Simulation summary

Calculations on silver indium gallium antimonide (Ag3In3GaSb) (Pm) with DFT (r2SCAN) yield an average Ga-site bond length (10 nearest neighbors) of 3.138 Å.